Formula, Functional, Remark, Minimum energy thermochemically required for the reaction at 0 K [eV]
gas-phase EI fragmentation pathway Ru(CO)₃(NH₃) + e⁻ → [Ru(CO)₃]⁺ + NH₃ + 2e⁻, PBE0-D3(BJ)//ωB97X-D3(BJ), not checked against measurements, 8.93